Compound & Case & Functional & Remark & Cu 2p3/2 core-level binding energy relative to E$_F$ (calibrated against one experimental peak) [eV] & XPS chemical shift of Cu 2p3/2 from the substrate component [eV] & Cu 2p3/2 core-level shift excluding final-state screening, relative to the same line of the substrate [eV] & Final-state contribution to the Cu 2p3/2 core-level shift relative to the substrate peak [eV] \\
\hline
adsorbate-free Cu (111) facet & surface Cu atom (bonded to 9 Cu, and to N of the adsorbate; level with the adsorbate-free surface's top heavy atom; one of 3 alike) beside reacted NF3 (split into FN (on Cu) and 2 × F (on Cu)), θ = 1.14 nm⁻² & r2SCAN ΔSCF on r2SCAN+rVV10 geometries & its lab check passed, but had no case like this; other products may be lower & 932.70 & -0.10 & 0.07 & -0.17 \\